Computed values

We ran r2SCAN on orthorhombic HfVB₂ (Pmn2₁, no. 31) (constrained to the HfTiB₂ lattice) and found that its density of states N(E) averaged over approximately E_F ± 0.2 eV is 0.415 states/eV per atom. When trigonal GaAl₂H₉ (P-3m1, no. 164) is calculated with PET-MAD-S 1.6 (machine-learned potential), the single-crystal elastic constant C44 is 56.89 GPa. When a 2D form of Bi₅SbS₉ is calculated with HSE06@PBE, the conduction band minimum below the vacuum level is 5.10 eV. We ran PBEsol on CaCuP (P63/mmc) (-1% biaxial strain in the (0001) plane) and found that its density of states N(E) averaged over approximately E_F ± 0.2 eV is 0.188 states/eV per atom and its strain energy is 2.843 meV per atom. When Sb (Pm-3m) is calculated with PBE (remark: doubtful), the density of states N(E) averaged over approximately E_F ± 0.4 eV is 0.511 states/eV per atom. We ran PBE+U on rhombohedral Mn₃Ni₃O₈ (R-3m, no. 166) and found that its atomic volume is 10.8 A^3/atom. When ScLuAl2O6 (I-42m) is calculated with AM05, the CBM effective mass is 1.23 m₀. When a 2D form of TaWS₄ (in-plane ε_xx = ε_yy = -1.5%) is calculated with PBE, the electron work function is 5.79 eV. We ran PBE on trigonal ScInAl₂N₄ (P3m1, no. 156) (under an applied pressure of 3 GPa) and found that its calculated band gap is 1.62 eV. When trigonal Y₂O₂Se (P-3m1, no. 164) ([0001] axis strained uniaxially by +1%) is calculated with PBE, the lowest q = 0 optical phonon frequency ν_opt (minus sign if imaginary) is 131.6 cm⁻¹ and the relative permittivity ε_r (electronic contribution, averaged over directions) is 5.554. We ran PBEsol on trigonal CoAg (P3m1, no. 156) (↑↓↑↓ spin stacking of (11-20) planes) and found that its density of states N(E) averaged over approximately E_F ± 0.2 eV is 1.371 states/eV per atom, its largest single-site spin moment (m_max) is 1.381 Bohr magnetons and its ΔE vs. the FM-initialized calculation is 236.7 meV per Co atom. When tetragonal ZrAuSiAs (P4/nmm, no. 129) is calculated with SevenNet-l3i5 (machine-learned potential), the atomic volume is 18.0 A^3/atom. We ran MACE-MPA-0 (machine-learned potential) on rhombohedral AlInGa₂O₆ (R3, no. 146) and found that its bulk modulus is 184 GPa. When orthorhombic ordered W₀.₅Mo₀.₅Se₂ (Pmmn, no. 59) ([001] axis strained uniaxially by -4.5%) is calculated with GFN1-xTB (tight binding) (remark: without LO-TO splitting), the highest Γ-point phonon frequency is 312 cm⁻¹. When monoclinic VTiNbO₆ (Cm, no. 8) (+3% biaxial strain parallel to (001), zero out-of-plane strain) is calculated with PBE, the mean distance to the closest neighbouring atom is 1.948 angstrom, the shortest O–neighbor distance in the first coordination shell is 1.853 angstrom and the longest O bond length in the first coordination shell is 2.249 angstrom. Measurements on Sb2Se3 (Pnma) find a smallest direct gap of 1.22 eV. We ran PBE+D3 on orthorhombic Sb₂Se₃ (Pnnm, no. 58) and found that its calculated E_g^dir is 0.243 eV. We ran GLLB-SC on monoclinic ordered Hf₀.₇₅Zr₀.₂₅S₂ (C2/m, no. 12) ([001] axis strained uniaxially by +3%) and found that its CBM effective mass is 0.64 m₀. When trigonal CoCu₃Al₄ (P3m1, no. 156) is calculated with PET-OMat-S (machine-learned potential), the atomic volume is 13.6 A^3/atom. We ran PBE on tetragonal CoNi₆Al (P4/mmm, no. 123) and found that its atomic volume is 11.1 A^3/atom. We ran r2SCAN on Ga4TeSeS2 (P3m1) and found that its hole effective mass m_h* harmonically averaged over directions is 0.274 m₀. We ran vdW-DF on 1T-RhTe₂ (remark: doubtful: it relaxed to a cell whose proportions differ from the given one's by over 8%; without LO-TO splitting) and found that its highest Γ-point phonon frequency is 167 cm⁻¹. We ran r2SCAN on LiAlTaP3 (Ama2) (+4.5% shear strain between [001] and [010]) and found that its calculated band gap is 0.00 eV. As measured, BaTiO3 (P4mm) has an electronic permittivity of 5.8 (square of refractive index), a refractive index of 2.365 (at 546 nm) and a size of the birefringence of 0.073 (tetragonal, single crystal, 293 K, average of four crystals, optically negative). When tetragonal BaTiO₃ is calculated with PBEsol, the relative permittivity ε_r (electronic contribution, averaged over directions) is 5.909, the directionally averaged long-wavelength refractive index is 2.431 and the linear birefringence (e-ray index minus o-ray index) is -0.200. When hexagonal ordered W₀.₄Mo₀.₆N (P-6m2, no. 187) is calculated with MACE-MPA-0 (machine-learned potential), the shear modulus (VRH average) is 203.7 GPa, the isotropic Young's modulus in the Voigt–Reuss–Hill (VRH) scheme is 529.5 GPa, the single-crystal elastic constant C11 is 698.0 GPa, the single-crystal elastic constant C12 is 337.7 GPa, the single-crystal elastic constant C13 is 248.1 GPa and the single-crystal elastic constant C33 is 909.0 GPa. When rhombohedral BiRuAl₂O₆ (R3, no. 146) is calculated with SevenNet-l3i5 (machine-learned potential), the bulk modulus is 163 GPa. When rhombohedral ordered ZnS₀.₅Te₀.₅ (R3m, no. 160) (ε_biax = +0.8% in the (0001) plane) is calculated with PBEsol, the lattice parameter a is 4.079 angstrom, the unit-cell parameter c is 19.76 angstrom, the density is 5.081 g/cc, the mean distance to the closest neighbouring atom is 2.407 angstrom, the shortest Zn–neighbor distance in the first coordination shell is 2.311 angstrom and the longest Zn bond length in the first coordination shell is 2.623 angstrom. We ran PBEsol on cubic Sb₄Si₃O₁₂ (I-43d, no. 220) and found that its formation enthalpy is -2.03 eV/atom. We ran MACE-MPA-0 (machine-learned potential) on trigonal GaInAl₂O₆ (P-3m1, no. 164) and found that its single-crystal elastic constant C44 is 118.6 GPa, its Poisson's ratio ν_H in the Hill approximation is 0.295, its longitudinal sound velocity v_l (polycrystalline) is 7.625 km s⁻¹, its S-wave velocity of the polycrystalline material is 4.114 km s⁻¹ and its Debye temperature from elastic constants is 623.6 K. When tetragonal MnRuSn₄ (I422, no. 97) is calculated with r2SCAN, the magnetization M is 0.56 Bohr magnetons per atom. We ran AM05 on a 2D form of Hg₂CrO₄ (constrained to the Hg₂MoO₄ lattice) (remark: doubtful) and found that its conduction band minimum below the vacuum level is 5.36 eV. When orthorhombic LuNbO₄ (Cmmm, no. 65) is calculated with PBEsol, the density is 7.239 g/cc, the mean distance to the closest neighbouring atom is 2.010 angstrom, the lattice parameter a is 6.829 angstrom, the b-axis length is 7.000 angstrom, the unit-cell parameter c is 3.185 angstrom and the average of the 6 shortest interatomic distances from the Lu site is 2.191 angstrom. When orthorhombic SrCaRu₂O₆ (Imm2, no. 44) ([100] axis strained uniaxially by +1.5%) is calculated with r2SCAN, the lattice parameter a is 5.579 angstrom, the b-axis length is 7.727 angstrom, the unit-cell parameter c is 5.536 angstrom, the density is 5.925 g/cc, the mean distance to the closest neighbouring atom is 2.065 angstrom and the shortest Ru–neighbor distance in the first coordination shell is 1.971 angstrom.